Calculated properties

According to r2SCAN meta-GGA, Si: silicon with 2 Al and 1 As added, and 1 Si removed, in charge state +2, structure ebe12a has an energy change from the start of -0.56 eV.